Y3C2 (space group P-3m1, No. 164) | vdW-DF3-opt2 | calculated E_gap: 0.00 eV
Ba7In3O2 (space group Cmmm) | r2SCAN | ΔEf: -1.26 eV per atom
BaAg2SnS4 (space group I222) | an optimally tuned hybrid with spin-orbit coupling | calculated E_gap: 1.80 eV [expt.: band gap 1.77 eV (orthorhombic, single crystal)]
Mg2TeSe (space group R3m, No. 160), H_i center | r2SCAN+rVV10, against HSE06's band edges | deepest defect transition level, from the nearer of the VBM and CBM: 1.08 eV | EC − ED: 1.55 eV | acceptor CTL w.r.t. VBM: 1.08 eV | formation energy of H_i⁺ at the VBM: 0.86 eV
BeZnSi2As4 (space group I-4, No. 82) | DD-r2SCANH with spin-orbit coupling | difference between the lowest direct and fundamental band gaps (E_dir − Eg) in DD-r2SCANH: 0.02 eV
Ba24MnSn7O40(110) (space group I-4, No. 82) | r2SCAN | surface energy σ: 0.66 J m⁻²
Y7Cu2Te2 (space group Imm2, No. 44) | r2SCAN | atomic volume: 27.3 Å³/atom
LiN3 (space group C2/m, No. 12) | r2SCAN+rVV10, without spin-orbit coupling, over all directions | electron band mass: 1.39 m0
Sc2Ge3O9 (space group P6_3/mcm, No. 193) | r2SCAN | high-frequency dielectric constant ε∞ (r2SCAN): 3.53
Ti4MoN4 (space group I4/m, No. 87) | r2SCAN | B0: 274 GPa
Al2BiAs (space group I-42d) | HSE06+D3 | magnetic moment: 0.00 μB per atom
Tb3Ni6Ge2 (space group Im-3m, No. 229) | r2SCAN | B0: 122 GPa
YGa7Se20 (space group Cm, No. 8) | rev-vdW-DF2 | ρ: 4.99 g/cm3 | formation energy with respect to competing phases: 59 meV/atom
KBa2Al2F11 (space group I4/mmm) | r2SCAN | ρ: 3.85 g/cm3 | formation energy with respect to competing phases: 16 meV/atom | energy of cohesion: 5.29 eV per atom
KLiS (space group P4/nmm, No. 129) | r2SCAN+rVV10 | shear modulus μ: 19 GPa | elastic modulus: 49 GPa
Pd7Au5 (space group P-4m2) | r2SCAN | shear modulus μ: 44 GPa | elastic modulus: 121 GPa